First-principles data

YScZn2Sn2 in No. 194 by PBEsol+SOC => phonon energy below which half of the resistivity at 77 K lies 12 meV
C54 TiGe2 in No. 70 by r²SCAN => phonon energy below which half of the resistivity at 77 K lies 17 meV
Mo3B in No. 63 by r²SCAN => phonon energy below which half of the resistivity at 77 K lies 17 meV
CaLaPt2 in No. 38 by r²SCAN => phonon energy below which half of the resistivity at 77 K lies 9.2 meV